Calculated properties

r2SCAN+rVV10 and r2SCAN predicts that Cu₂GaAlTe₄ in I4̄2m has a strongest infrared line wavenumber of 292 cm^-1, an intensity of the strongest IR band of 549 km/mol, a sum of IR intensities of 1206 km/mol and a highest infrared-active longitudinal optical mode frequency of 333 cm^-1.
r2SCAN+U and HSE06 gives MgV₄O₁₀ in P1̄ a strongest infrared line wavenumber of 645 cm^-1, an intensity of the strongest IR band of 3143 km/mol, a sum of IR intensities of 14259 km/mol and a highest infrared-active longitudinal optical mode frequency of 1047 cm^-1.
r2SCAN+rVV10 and r2SCAN predicts that Zn(NH₃)CO₃ in Pna2₁ has a strongest infrared line wavenumber of 1410 cm^-1, an intensity of the strongest IR band of 956 km/mol, a sum of IR intensities of 4888 km/mol and a highest infrared-active longitudinal optical mode frequency of 3499 cm^-1.
r2SCAN predicts that magnesium orthoarsenate (Mg₃(AsO₄)₂) in P2₁/c has a strongest infrared line wavenumber of 866 cm^-1, an intensity of the strongest IR band of 836 km/mol, a sum of IR intensities of 6603 km/mol and a highest infrared-active longitudinal optical mode frequency of 951 cm^-1.
r2SCAN predicts that Mg₂Zr₅O₁₂ in P1̄ has a strongest infrared line wavenumber of 419 cm^-1, an intensity of the strongest IR band of 2221 km/mol, a sum of IR intensities of 20967 km/mol and a highest infrared-active longitudinal optical mode frequency of 761 cm^-1.
PBEsol+U gives La₂Cu₂O₅ in Pbam a strongest infrared line wavenumber of 602 cm^-1, an intensity of the strongest IR band of 814 km/mol, a sum of IR intensities of 6806 km/mol and a highest infrared-active longitudinal optical mode frequency of 645 cm^-1.
r2SCAN gives KNa₂AuO₂ in Pnnm a strongest infrared line wavenumber of 546 cm^-1, an intensity of the strongest IR band of 537 km/mol, a sum of IR intensities of 1670 km/mol and a highest infrared-active longitudinal optical mode frequency of 637 cm^-1.
r2SCAN+U and HSE06 gives Na₂CrH₂F₈ in C2/m a strongest infrared line wavenumber of 3179 cm^-1, an intensity of the strongest IR band of 4977 km/mol, a sum of IR intensities of 8779 km/mol and a highest infrared-active longitudinal optical mode frequency of 3310 cm^-1.
r2SCAN+U and HSE06 predicts that Co₃Fe₄(PO₄)₆ in P1̄ has a strongest infrared line wavenumber of 1155 cm^-1, an intensity of the strongest IR band of 4188 km/mol, a sum of IR intensities of 34885 km/mol and a highest infrared-active longitudinal optical mode frequency of 1246 cm^-1.
r2SCAN+rVV10 and HSE06 predicts that AgAu2F12 in P-1 has a strongest infrared line wavenumber of 631 cm^-1, an intensity of the strongest IR band of 463 km/mol, a sum of IR intensities of 2086 km/mol and a highest infrared-active longitudinal optical mode frequency of 679 cm^-1.
r2SCAN+U and HSE06 predicts that BaNiF5 in P212121 has a strongest infrared line wavenumber of 592 cm^-1, an intensity of the strongest IR band of 173 km/mol, a sum of IR intensities of 1402 km/mol and a highest infrared-active longitudinal optical mode frequency of 656 cm^-1.
r2SCAN predicts that CaSiTeO₆ in P312 has a strongest infrared line wavenumber of 577 cm^-1, an intensity of the strongest IR band of 2941 km/mol, a sum of IR intensities of 6267 km/mol and a highest infrared-active longitudinal optical mode frequency of 827 cm^-1.
r2SCAN predicts that NaTm(SO4)2 in P21/m has a strongest infrared line wavenumber of 1092 cm^-1, an intensity of the strongest IR band of 1483 km/mol, a sum of IR intensities of 7124 km/mol and a highest infrared-active longitudinal optical mode frequency of 1315 cm^-1.
r2SCAN+rVV10 and r2SCAN gives BaAgAuSnSe₄ in C2 a strongest infrared line wavenumber of 126 cm^-1, an intensity of the strongest IR band of 140 km/mol, a sum of IR intensities of 968 km/mol and a highest infrared-active longitudinal optical mode frequency of 248 cm^-1.
r2SCAN gives Be₂Ge₂As₃P in C2 a strongest infrared line wavenumber of 569 cm^-1, an intensity of the strongest IR band of 342 km/mol, a sum of IR intensities of 1420 km/mol and a highest infrared-active longitudinal optical mode frequency of 579 cm^-1.
r2SCAN+U and HSE06 predicts that VOF in P21 has a strongest infrared line wavenumber of 451 cm^-1, an intensity of the strongest IR band of 877 km/mol, a sum of IR intensities of 2488 km/mol and a highest infrared-active longitudinal optical mode frequency of 783 cm^-1.